Q: What does r2SCAN+rVV10 give for the tetragonal polymorph of HfO$_2$ (P42/nmc) with cerium replacing 12.5% of the host cations (clamped to the polar phase's (001) plane at 0% biaxial strain, in its own lowest orientation, one quasi-random Hf28Ce4O64 cell) (remark: the tetragonal cell is distorted, and is tetragonal only on average)?
A: The average Bader charge of Ce is 2.42 e.